r²SCAN predicts that an O vacancy with 2 N in place of 2 O beside it near the interface of amorphous HfO2 on amorphous In2O3 (0.6 Å into the amorphous In2O3 from interface 1) (remark: one site in one model; one charge is only metastable; the glass itself may hold the carrier; the defect moves or rebonds away from this site; includes a wider rearrangement of the stack; an unsure charge correction; the same calculation in HSE06 missed its lab check) has a Fermi level above the amorphous In<sub>2</sub>O<sub>3</sub> VBM at which charge states +3 and +2 have equal formation energy of 1.60 eV.